Computed values

Task: estimate the r2SCAN result for CaZnSb2 [#139].
Answer: formation energy per atom -0.60 eV per atom

Q: What does LAK give for Pd2AuSn4 [R-3m] (at 2.5 GPa)?
A: The DOS within ~0.2 eV of EF is 0.318 states/eV per atom.

Task: estimate the PBEsol result for Y3Rh2Pt [#123] (lattice fixed to that of Sc3Rh2Pt).
Answer: bulk modulus K 238 GPa

Q: What does LDA give for Ca2CoBiO6 [#12]?
A: The DOS within ~0.2 eV of EF is 0.493 states/eV per atom.